According to PBE+D3, the (10-10) surface of MgTe [P63mc] (4.0 Å film) has a calculated band gap of 2.7 eV. In experiments on bulk MgTe (phase not stated), the band gap is 3.49 eV.